GaAl2P2Sb (I-4m2), Sn substituting for Al, 1 in 10 by DFT-r2SCAN → length of lattice vector a 4.066 Å, unit-cell parameter c 17.09 Å, avg. dopant–NN distance (4 neighbors) 2.701 Å, relative change in volume per atom 1.692 %
La3Ni2N3P2 (No. 139), (100) surface plane, t_film = 7.5 Å by WC → work function φ 2.33 eV
SiSSe (P21/c), sheet, 2 layers by HSE06+D3 → ionization potential (IP) 6.89 eV
In3Ga2P2Sb3 (No. 160) by DFT (LDA) (remark: doubtful: it includes the strain energy of another functional's geometry) → E_form -0.08 eV atom⁻¹
BaCa3Pd8 (No. 156), neutral palladium-site vacancy (V_{Pd}) (site 1 of 4), 36-atom cell, chemical potentials of the pure elements by r²SCAN+SOC → E_f 1.51 eV
KLiRhF6 (No. 149) by DFT-PBEsol → stiffness matrix element C44 14.67 GPa, maximum atom-resolved spin moment 0.589 μ_B, polycrystalline Poisson's ratio ν (Hill average) 0.309, aggregate compressional wave velocity V_P 3.748 km/s, aggregate shear-wave velocity V_S 1.970 km/s, Debye characteristic temperature from elastic data 264.9 K
SnBiSbTe4 (P2/m) by HISS → average electron effective mass 0.14 m0
Sr2Ca6Ir (No. 225), lanthanum substitutional on calcium (La_{Ca}), on 1 of 24 sublattice sites by DFT-HSE06 → D(E) averaged from about 0.4 eV below to about 0.4 eV above E_F 0.766 states/eV per atom